According to HSE06 hybrid DFT, a pair made of an oxygen monovacancy and a silicon antisite on the hafnium site in HfO₄Si (I4₁/amd) (lowest-energy structure taken separately for each charge) (remark: the supercell may bias an open shell's anisotropy; it may have changed its form; not checked against measurements) has an ε(0/-1) − E_VBM at -2% biaxial (001) strain of 5.217 eV and an ε(0/-1) − E_VBM at +2% biaxial (001) strain of 4.150 eV.